First-principles data

With r²SCAN, we obtain for RhAsS (space group P213, #198) an average vibrational frequency of the rhodium atoms of 204 cm⁻¹, an average vibrational frequency of the arsenic atoms of 221 cm⁻¹ and an average vibrational frequency of the sulfur atoms of 323 cm⁻¹. With r²SCAN, we obtain for MgAgAs-type HoAuSn a DOS-weighted average phonon frequency ωav of 111 cm⁻¹, a Debye temperature from the mean phonon frequency of 212 K, a width of the largest phonon bandgap of 0 cm⁻¹, a vibrational zero-point energy of 20.6 meV/atom and a specific isochoric heat capacity cv at T = 298 K of 0.152 kJ/(kg K). Calculations on delta-WO3 with r²SCAN yield an average vibrational frequency of the tungsten atoms of 205 cm⁻¹ and an average vibrational frequency of the oxygen atoms of 471 cm⁻¹. Calculations on Y2RuO6 (space group P21/c, #14) with r²SCAN yield a DOS-weighted average phonon frequency ωav of 346 cm⁻¹, a Debye temperature from the mean phonon frequency of 664 K, a width of the largest phonon bandgap of 12 cm⁻¹, a vibrational zero-point energy of 64.3 meV/atom and a specific isochoric heat capacity cv at T = 298 K of 0.464 kJ/(kg K). With r2SCAN+U+rVV10, we obtain for Mn4SiO4(TeO3)Br2 (space group P21/m, #11) an average vibrational frequency of the manganese atoms of 181 cm⁻¹, an average vibrational frequency of the silicon atoms of 576 cm⁻¹, an average vibrational frequency of the oxygen atoms of 451 cm⁻¹, an average vibrational frequency of the tellurium atoms of 172 cm⁻¹ and an average vibrational frequency of the bromine atoms of 98 cm⁻¹. With r²SCAN, we obtain for Al5O3N3 (space group Pmm2, #25) an average vibrational frequency of the aluminum atoms of 450 cm⁻¹, an average vibrational frequency of the oxygen atoms of 505 cm⁻¹ and an average vibrational frequency of the nitrogen atoms of 632 cm⁻¹. With r²SCAN, we obtain for CuIn2SeS3 (space group P1) an average vibrational frequency of the copper atoms of 133 cm⁻¹, an average vibrational frequency of the indium atoms of 117 cm⁻¹, an average vibrational frequency of the selenium atoms of 138 cm⁻¹ and an average vibrational frequency of the sulfur atoms of 235 cm⁻¹. Calculations on Sr4BiO7 (space group P21, #4) with r²SCAN yield an average vibrational frequency of the strontium atoms of 137 cm⁻¹, an average vibrational frequency of the bismuth atoms of 161 cm⁻¹ and an average vibrational frequency of the oxygen atoms of 333 cm⁻¹. With r²SCAN, we obtain for Li2CdZrF8 (space group I-4, #82) an average vibrational frequency of the lithium atoms of 398 cm⁻¹, an average vibrational frequency of the cadmium atoms of 136 cm⁻¹, an average vibrational frequency of the zirconium atoms of 245 cm⁻¹ and an average vibrational frequency of the fluorine atoms of 298 cm⁻¹. Calculations on La2ZnVO6 (space group P21/c, #14) with r2SCAN+U yield an average vibrational frequency of the lanthanum atoms of 126 cm⁻¹, an average vibrational frequency of the zinc atoms of 181 cm⁻¹, an average vibrational frequency of the vanadium atoms of 314 cm⁻¹ and an average vibrational frequency of the oxygen atoms of 381 cm⁻¹. Calculations on YAu (space group Cmcm, #63) with r²SCAN yield an average vibrational frequency of the yttrium atoms of 126 cm⁻¹ and an average vibrational frequency of the gold atoms of 78 cm⁻¹. Calculations on V3Fe (space group Pm-3n, #223) with r²SCAN yield an average vibrational frequency of the vanadium atoms of 227 cm⁻¹ and an average vibrational frequency of the iron atoms of 224 cm⁻¹. Calculations on CuIn2AsTe2 (space group I-4m2, #119) with r2SCAN+rVV10 yield an average vibrational frequency of the copper atoms of 125 cm⁻¹, an average vibrational frequency of the indium atoms of 118 cm⁻¹, an average vibrational frequency of the arsenic atoms of 169 cm⁻¹ and an average vibrational frequency of the tellurium atoms of 117 cm⁻¹. Calculations on Sc3GaO (space group Pm-3m, #221) with r²SCAN yield an average vibrational frequency of the scandium atoms of 211 cm⁻¹, an average vibrational frequency of the gallium atoms of 138 cm⁻¹ and an average vibrational frequency of the oxygen atoms of 432 cm⁻¹. Calculations on ZrRhBi (space group F-43m, #216) with r²SCAN yield an average vibrational frequency of the zirconium atoms of 168 cm⁻¹, an average vibrational frequency of the rhodium atoms of 159 cm⁻¹ and an average vibrational frequency of the bismuth atoms of 111 cm⁻¹. Calculations on Ba2ZnBi2 (space group Ibam) with r2SCAN+rVV10 yield an average vibrational frequency of the barium atoms of 76 cm⁻¹, an average vibrational frequency of the zinc atoms of 124 cm⁻¹ and an average vibrational frequency of the bismuth atoms of 69 cm⁻¹. Calculations on La2CoCrO6 (space group P21/c, #14) with r2SCAN+U yield an average vibrational frequency of the lanthanum atoms of 134 cm⁻¹, an average vibrational frequency of the cobalt atoms of 319 cm⁻¹, an average vibrational frequency of the chromium atoms of 320 cm⁻¹ and an average vibrational frequency of the oxygen atoms of 410 cm⁻¹. Calculations on ScGe2 (space group Cmcm, #63) with r²SCAN yield an average vibrational frequency of the scandium atoms of 208 cm⁻¹ and an average vibrational frequency of the germanium atoms of 144 cm⁻¹. Calculations on HgCd2Te3 (space group Cmc21, #36) with r2SCAN+rVV10 yield an average vibrational frequency of the mercury atoms of 58 cm⁻¹, an average vibrational frequency of the cadmium atoms of 94 cm⁻¹ and an average vibrational frequency of the tellurium atoms of 108 cm⁻¹. With r2SCAN+U, we obtain for layered perovskite Rb2NiF4 an average vibrational frequency of the rubidium atoms of 96 cm⁻¹, an average vibrational frequency of the nickel atoms of 230 cm⁻¹ and an average vibrational frequency of the fluorine atoms of 252 cm⁻¹. Calculations on NaTlO2 (space group R-3m, #166) with r²SCAN yield an average vibrational frequency of the sodium atoms of 190 cm⁻¹, an average vibrational frequency of the thallium atoms of 112 cm⁻¹ and an average vibrational frequency of the oxygen atoms of 338 cm⁻¹. Calculations on Ba2Mg3H10 (space group C2/m, #12) with r²SCAN yield an average vibrational frequency of the barium atoms of 87 cm⁻¹, an average vibrational frequency of the magnesium atoms of 247 cm⁻¹ and an average vibrational frequency of the hydrogen atoms of 902 cm⁻¹. With r2SCAN+rVV10, we obtain for δ-GeS2 an average vibrational frequency of the germanium atoms of 209 cm⁻¹ and an average vibrational frequency of the sulfur atoms of 253 cm⁻¹. With r²SCAN, we obtain for Au2Al (space group Pnma, #62) an average vibrational frequency of the gold atoms of 81 cm⁻¹ and an average vibrational frequency of the aluminum atoms of 217 cm⁻¹.